First-principles data

AgFeP [No. 189]; GGA-PBE; net magnetization 0.89 μB per atom
L12 FePd₃ [No. 221], under biaxial strain of +2.4% in the (001) plane; PW91; net magnetization 1.05 μB per atom [measured: unstrained FePd3 (Cu3Au type, Pm-3m): saturation moment per atom 1.09 μB (0 K, ordered state)]